DFT results

Calculations on ILaNa2O6 (space group R-3, #148) (+2% biaxial strain in the (11-20) plane, other dimensions held) with r²SCAN (remark: without LO-TO splitting) yield a top optical phonon of 730 cm⁻¹. Calculations on ZrSSe (space group P21/m) (+1.5% biaxial strain in the (100) plane) with HSE06+D3 (remark: without LO-TO splitting) yield a top optical phonon of 312 cm⁻¹. With GGA-PBEsol, we obtain for AlHfO6Ta (space group P4_2nm, #102) (on the lattice of ScHfTaO6) (remark: without LO-TO splitting) a top optical phonon of 750 cm⁻¹. Calculations on C2NbV2 (space group R-3m, #166) with r²SCAN (remark: without LO-TO splitting) yield a top optical phonon of 625 cm⁻¹. Calculations on AgSr2 (space group Pnnm, #58) (at 4 GPa) with HSE (remark: without LO-TO splitting) yield a top optical phonon of 153 cm⁻¹. With optB88-vdW, we obtain for Au2GaInS4 (space group I-4, #82) (remark: without LO-TO splitting) a top optical phonon of 314 cm⁻¹. Calculations on Hg4Se5Sn (space group I4/mmm, #139) with GGA-PBEsol (remark: without LO-TO splitting) yield a top optical phonon of 158 cm⁻¹. Calculations on BrCa2ClO2Zn (space group I4mm, #107) (on the lattice of Sr2ZnO2ClBr) with GAM (remark: without LO-TO splitting) yield a top optical phonon of 488 cm⁻¹.